Computed values

Q: What does BEEF-vdW on rev-vdW-DF2 geometries give for an ordered monolayer of the carboxylic acid C8H8O2 (R-COOH → RCOO* + ½ H2, R = benzyl) on adsorbate-free Co(0001) surface (4.76 molecules per nm², 2 per cell) (remark: this kind of calculation missed its lab check; such changes were mostly too negative)?
A: The work function shift ΔΦ on coating is -1.17 eV.

Task: estimate the DFT-r2SCAN result for Zn at the Ga position in ordered Ga0.75Al0.25P (space group P-43m) (an ordered alloy).
Answer: nearest-neighbour Zn–P distance, charge state -1 2.36 angstrom and distance of the Zn atom from the lattice site, charge -1 0.01 angstrom

Task: estimate the harmonic transition-state theory on RPBE//rev-vdW-DF2 result for the reaction H2* + Br* → HBr* + H* on Si/Ti-terminated C54-TiSi2(131) (axes a < b < c) (remark: DFT didn't follow the whole path).
Answer: log10(k_f/s⁻¹) at 200 °C, per site at unit coverages -4.7, log10(k_f/s⁻¹) at 300 °C, per site at unit coverages -1.7, log10(k_f/s⁻¹) at 400 °C, per site at unit coverages 0.4 and log10 k_b (s⁻¹ per site, unit coverages) at 300 °C 12.0

Q: What does RPBE give for in-plane migration of the substitutional Mn plus Ru-site vacancy pair along the Σ3 (112)[1-10] symmetric tilt boundary of RuAl with the CsCl structure (remark: not checked against measurements; a path might leave an antisite behind)?
A: The E_m along [11-1] is 2.77 eV, the lowest activation energy for migration along the boundary minus that in the bulk is 0.02 eV and the migration barrier in the easiest direction minus the bulk's, plus the segregation energy is -0.31 eV.

Q: What does PBE0-D3(BJ) on r2SCAN+rVV10 geometries give for the reaction Si-O + H2S → Si-SH + H-O of one molecule with one Si-O bond in methylated silica glass (SiCOH) with three Si atoms per methyl group (simulation cell Si30C10O55H30) (at one 1.63 Å bond picked for a low product, with the attacked Si bonded to 3 O and 1 C, and the leaving O to 2 Si at an angle of 151° to the bond) (remark: not checked against measurements; the glass is a bond-switching model)?
A: The pre-reactive complex energy relative to the separated reactants (free molecule and empty glass) is 0.03 eV.

Task: estimate the DFT-r2SCAN result for an O atom (bonded to 3 Ga; to 1 In and 3 Ga without the defect; 3.11 Å from the defect) at an O vacancy holding one H (charge -1; as H on metal; the missing O was bonded to 2 In, 1 Ga and 1 Zn; nearest metals In at 1.7 Å, Zn at 2.2 Å, Ga at 2.3 Å, In at 3.1 Å and Ga at 3.4 Å) in amorphous In-Ga-Zn oxide (In:Ga:Zn = 2:3:1) (remark: such values missed their lab check; a learned potential made the glass; it may ionize in a larger cell; metals trap two of the electrons, and in HSE06 such forms are almost never as stable as charge +1).
Answer: ¹⁷O C_Q 4.21 MHz and asymmetry parameter of the nuclear quadrupole interaction 0.37

Task: estimate the HSE06 ΔSCF on r2SCAN+rVV10 geometries result for a C atom (in CH3AlCl; bonded to 3 H and Al) of the adsorbed product of the step O-H* + AlMe2Cl → O-AlMeCl* + CH4 on hydroxylated monoclinic HfO2(001), with 7.6 bridging OH per nm² (coverage 0.95 per nm²) (remark: not checked against measurements; the product may have lower forms).
Answer: C 1s core-level shift with respect to C bound to 3 H and Al in gaseous dimethylaluminum chloride -1.81 eV

Task: estimate the optB88-vdW//rev-vdW-DF2 result for HCOOH* dissociation into HCO* and OH* on Ru(0001) with 5.9 preadsorbed CH3 per nm² (1.02 nm² cell) (remark: the same calculation in rev-vdW-DF2 missed its lab check on clean surfaces' barriers; an adsorbed state may be short-lived).
Answer: reverse activation energy relative to the separately adsorbed products 0.75 eV

Q: What does RPBE//rev-vdW-DF2 give for MoH2Cp2 adsorbed on Si-terminated tetragonal MoSi2(112) precovered with 7.3 H per nm² (1.65 nm² cell) (remark: the same calculation in rev-vdW-DF2 missed its lab check on clean surfaces; the surface itself rearranges)?
A: The binding energy to the surface (negative if bound) is 0.04 eV.

Q: What does optB86b-vdW on r2SCAN geometries give for vacancy-assisted In migration in IrSi (iridium monosilicide) (space group Pnma) (on Si's site, paired with a vacancy of Si, axes b < a < c, rich limits set by the pure elements or spontaneous vacancies, ignoring other compounds) (remark: the same calculation in r2SCAN missed its lab check; an upper bound; diffusion in real samples may be far faster)?
A: The E_a for diffusion, equilibrium c_v, Ir-rich is 3.22 eV and the E_a for diffusion, equilibrium c_v, Si-rich is 4.52 eV.

Task: estimate the HSE06 on r2SCAN+rVV10 geometries result for (Mg, Hf)-codoped wurtzite AlN (25% and 25% of cation sites, respectively) with the dopants ordered into continuous columns parallel to c (stress-free, Al24Mg12Hf12N48 cell, uniform polarization reversal through the layered hexagonal structure).
Answer: calculated band gap E_g (at the transition state) 3.0 eV

Q: What does ωB97M-V/SMD//B3LYP-D4 with no outer waters give for [Hf(C3H2O4)(OH)(H2O)5]⁺ dissolved in water (square antiprismatic, singlet, ligand bound by 2 carboxyl O; ligand, in any protonation state: malonate)?
A: The smallest Wiberg bond index for carboxy O atoms bound to Hf is 0.49, the largest Wiberg bond index between Hf and a carboxyl O of the ligand is 0.50, the Wiberg index W_Hf–OH is 0.81, the lowest Hf–H2O bond order (Wiberg) is 0.32 and the highest Wiberg bond index (WBI) between Hf and a coordinated water molecule is 0.38.

Q: What does DD-r2SCAN give for Re at the In position in bixbyite indium oxide (space group Ia-3) (on the In site with 6 O neighbours at a mean 2.18 Å, net spin 2 μB at charge +2 and 3 μB at charge +1, in a metastable form at charge +2) (remark: the host also self-traps holes; such values missed their lab check)?
A: The full width at half maximum of the emission band at 0 K for hole capture at charge +1 is 0.50 eV.

Q: What does DD-PBE0 on HSE06 geometries give for Pt at the Mg position in MgO (magnesium oxide) (space group Fm-3m) (charge -1, spin 1/2, about D4h symmetry, nucleus: Mg with 6 O at 2.09 to 2.13 Å, 2.95 Å from the atom with the most spin, mean of 4 alike)?
A: The ²⁵Mg quadrupolar coupling constant C_Q is -1.59 MHz and the atomic spin population (Voronoi partitioning) is -0.003 electrons.

Task: estimate the DFT-HSE06 result for a complex of Zn at the Al position and Zn at the Al position in w-aluminum nitride (charge -1, spin 1/2, about Cs symmetry, nucleus: N with 3 Al at 1.85 to 1.87 Å and 1 Zn at 2.04 Å, 3.12 Å from the atom with the most spin).
Answer: ¹⁴N A-tensor eigenvalue of smallest magnitude 1.87 MHz, ¹⁴N A-tensor eigenvalue of intermediate magnitude 1.92 MHz, largest-magnitude principal component of the nitrogen-14 hyperfine interaction 20.8 MHz and core-polarization correction to the ¹⁴N Fermi-contact hyperfine coupling -6.25 MHz

Q: What does r2SCAN on HSE06 geometries give for a complex of F at the O position and Zn at the Sn position in rutile tin dioxide (charge 0, spin 1/2, about Cs symmetry, nucleus: Sn with 6 O at 1.99 to 2.16 Å, 2.16 Å from the atom with the most spin) (remark: the isotropic part lacks core polarization)?
A: The a_iso(¹¹⁹Sn) is 131 MHz and the anisotropic part (A∥ − a)/2 of the ¹¹⁹Sn hyperfine interaction is 6.19 MHz.